Simulation summary

Task: estimate the HSE06 ΔSCF on r2SCAN geometries result for an In atom (neighbours O at 2.08, 2.10, 2.21, 2.22, 2.30 and 2.33 Å; nearest metal Zn at 2.97 Å; 2.53 Å from the defect) at an O vacancy (charge +2; the missing O was bonded to 3 In and 1 Zn; nearest metals In at 2.0 Å, Zn at 2.4 Å, In at 2.5 Å, In at 2.6 Å and Zn at 3.2 Å) in amorphous InZnO_x (In/Zn = 2/1) (remark: not checked against measurements; a learned potential made the glass; without the cell's charged background, about 0.2 eV higher per unit of positive charge).
Answer: core-electron binding energy shift ΔCEBE of In 3d from the In mean in the defect-free film 0.21 eV

Task: estimate the GGA-PBEsol result for monolayer Ga₂Se₂Te in the α-In₂Se₃ structure with atomic sequence Se–Ga–Te–Ga–Se from bottom to top (in a form with sixfold metals and the middle anion centred (AbCaB), on its own relaxed lattice) (remark: not checked against measurements; rough, as the gap is nearly or fully closed; the gap closes away from the polar form, so it's sensitive to the k-mesh; the polar form is unstable).
Answer: energy measured from that of the polar configuration -2.55 meV per 5-atom cell

Q: What does HSE06 on r2SCAN geometries give for an In atom (bonded to 5 O; 3.86 Å from the defect) at an O vacancy (charge 0; the missing O was bonded to 4 In; nearest metals In at 1.4 Å, In at 2.1 Å, In at 2.2 Å, In at 2.5 Å and In at 3.8 Å) in amorphous In-Ga-Zn oxide (In:Ga:Zn = 10:1:1) (remark: such values missed their lab check, which had only other elements; a learned potential made the glass; it may ionize in a larger cell; the sign means little, as η is near 1)?
A: The ¹¹⁵In quadrupolar coupling constant C_Q is 266 MHz.

Task: estimate the PBEsol (partly with r2SCAN force constants) + T-matrix and Boltzmann transport result for Ta_Ge in Ge (charge +1, Ta relaxed off the site, like an interstitial beside a vacancy, no free-carrier scattering, 1e20 defects/cm³) (remark: the same calculation in r2SCAN missed its lab check on dopants that give free carriers; from a small supercell, whose images affect the defect strongly; the host's gap nearly or wholly closes in this functional; the force constants are rough; sensitive to a small gap between the defect's levels).
Answer: mean phonon scattering rate at 0.5 THz due solely to defect-induced IFC changes 0.19 ns⁻¹, mean phonon scattering rate at 1 THz due solely to defect-induced IFC changes 18 ns⁻¹, mean phonon scattering rate at 1.5 THz due solely to defect-induced IFC changes 41 ns⁻¹, mean phonon scattering rate at 2 THz due solely to defect-induced IFC changes 100 ns⁻¹, mean phonon scattering rate at 3 THz due solely to defect-induced IFC changes 140 ns⁻¹ and mean phonon scattering rate at 4 THz due solely to defect-induced IFC changes 240 ns⁻¹

Q: What does HSE06 hybrid DFT give for the Al_Zr-W_Hf complex in ZrHfO₄ (space group No. 7) (polar orthorhombic phase, Hf and Zr in alternate (001) planes, charge -3, spin 1, about C1 symmetry, nucleus: Zr with 7 O at 2.06 to 2.45 Å and 1 W at 2.77 Å, 2.77 Å from the atom with the most spin) (remark: not checked against measurements)?
A: The quadrupolar coupling constant of ⁹¹Zr is 32.3 MHz and the EFG asymmetry (Vxx − Vyy)/Vzz is 0.87.

Task: estimate the r2SCAN meta-GGA result for Gd_Al in AlInP₂ (space group No. 115).
Answer: gadolinium Bader net charge at a total defect charge of 0 1.73 e

Q: What does r2SCAN+rVV10 give for ferroelectric orthorhombic (Pca2_1) Hf₀.₅Zr₀.₅O₂(111) sandwiched between short-circuited Ir(111) electrodes (6 cation planes thick, ordered alloy, fcc Ir strained to fit the film, abrupt single-domain model, polarization counted from cubic fluorite, with 1 O removed for each outermost cation at its top interface, polarized toward the top interface) (remark: not checked against measurements; includes any change in the interface's reconstruction)?
A: The uncorrected energy cost of removing oxygen from the stoichiometric interface, with O₂ at 0 K as reference is 3.81 eV per O removed.

Task: estimate the rev-vdW-DF2 result for the band of the Ru-C stretch of CH bonded to two C and Ru (mixed with the skeletal bend at CH bonded to two C and Ru; the lower in wavenumber of 2 such; one mode per cell) at the reacting site after the step Ru(chd)(CO)3 → Ru(chd)(CO)2* + CO (chd = 1,3-cyclohexadiene) on OH-terminated α-Al₂O₃(0001) with 15.3 bridging OH nm⁻² (1.4 nm² cell) (remark: not checked against measurements; the product may have lower forms).
Answer: surface-normal component of the infrared intensity per cell 0.2 km/mol

Task: estimate the r2SCAN on HSE06 geometries result for the Hf_Al-Zr_Al complex in AlN (charge 0, spin 1, about Cs symmetry, nucleus: Al with 4 N at 1.82 to 1.90 Å, 3.22 Å from the atom with the most spin, mean of 2 alike) (remark: the ground state is unsure; the isotropic part lacks core polarization).
Answer: isotropic ²⁷Al HFCC 15.9 MHz and axial part b of the aluminum-27 hyperfine interaction (A∥ = A_iso + 2b) 1.04 MHz

Task: estimate the r2SCAN with half a core hole result for an O atom (neighbours Ga at 1.90 Å (which has 5 O), Ga at 2.01 Å (5 O), In at 2.10 Å (6 O), In at 2.33 Å (6 O)) in amorphous InGaO_x (In/Ga = 2/1) (defect-free, quenched sample 8, 1 eV broadening, energy scale calibrated to ZnO's measured peak) (remark: not checked against measurements; a learned potential made the glass).
Answer: O K-edge XANES peak height (absolute cross section, peak 1 of 3) 1.28 Mb, O K-edge absorption cross section at the 2nd of 3 peaks 1.01 Mb and maximum cross-section of the 3rd of 3 peaks in the O K-edge absorption spectrum 0.42 Mb

Q: What does RPBE//rev-vdW-DF2 give for the surface step SiH₃N(C(CH₃)(NCH₃))(CH₃)* → SiH₂N(C(CH₃)(NCH₃))(CH₃)* + H* on the Ni/Si-terminated NiSi(010) surface (axes b < a < c) (remark: not checked against measurements)?
A: The ΔrE for separately adsorbed species is -0.52 eV.

Q: What does r2SCAN+rVV10 give for the band of the bend of NH bonded to three Mo (2 modes per cell) at the reacting site after the step NH2* → NH* + H* (earlier: NH2 is adsorbed alone) on Mo(110) (clean) (1.1 nm² cell) (remark: such values missed their lab check in r2SCAN+rVV10; the product may have lower forms)?
A: The lower end of the band's harmonic frequency range is 663 cm^-1 and the ω_harm (highest mode of the band) is 687 cm^-1.

Task: estimate the r2SCAN meta-GGA result for the Si_Y-V_O complex in cubic Y₂O₃ (charge -3, on the Y site with 6 O at 2.25 to 2.33 Å, atom: O with 1 Si at 1.77 Å and 3 Y at 2.23 to 2.35 Å, 1.8 Å from the defect).
Answer: O Bader charge q (ground state) -1.58 e and O Bader charge variation ΔQ with respect to the perfect lattice -0.11 e

Task: estimate the r2SCAN+rVV10 result for one triplet O2 molecule in non-crystalline La₂Si₂O₇ (at one cell's bottleneck, in a ring of 2 La, 2 Si and 4 O atoms, centred 2 Å from the nearest atom of the undisturbed glass, closest contact O to O 2.37 Å, at the transition state) (remark: a learned potential made the glass; bonds of the glass change; the search can miss sites where the gas takes an electron or reacts; a lower path may be missing).
Answer: net molecular charge (Bader) -0.22 e, guest-to-free-molecule spin moment ratio 0.89, bond length r of the molecule 1.249 Å, largest shift in position of a host atom 0.50 Å and ΔE_strain of the amorphous host 0.76 eV

Task: estimate the LAK ΔSCF on r2SCAN geometries result for a Zn atom (neighbours O at 1.92, 2.01 and 2.03 Å; H at 1.66 Å; nearest metal Zn at 2.94 Å; 1.66 Å from the defect) at interstitial H (charge -1; as H on metal; nearest metals Zn at 1.7 Å, Zn at 1.8 Å, Zn at 2.2 Å, Zn at 2.7 Å and Zn at 2.7 Å) in amorphous InZnO_x (In/Zn = 1/5) (remark: not checked against measurements; a learned potential made the glass; usually not the lowest form at this charge; without the cell's charged background, about 0.2 eV higher per unit of positive charge).
Answer: core-electron binding energy shift ΔCEBE of Zn 2p from the Zn mean in the defect-free film 0.03 eV

Q: What does r2SCAN ΔSCF on r2SCAN+rVV10 geometries give for a C atom (in CH3; bonded to 3 H, and to Pt of the surface; one of 2 alike) of reacted InMe3 (split into CH3In (on Pt) and 2 × CH3 (on Pt)) on Pt(111) (clean surface) (coverage 0.94 per nm²) (remark: not checked against measurements; other products may be lower)?
A: The ΔBE(C 1s) vs. C bonded to 3 H and In in InMe3(g) (adsorbate-free surface work function added) is -0.54 eV, the initial-state part of the C 1s shift (relative to C bonded to 3 H and In in gaseous InMe3, after adding the adsorbate-free surface's work function) is 2.01 eV and the final-state (screening) part of the C 1s shift (relative to C bonded to 3 H and In in gaseous InMe3, after adding the adsorbate-free surface's work function) is -2.55 eV.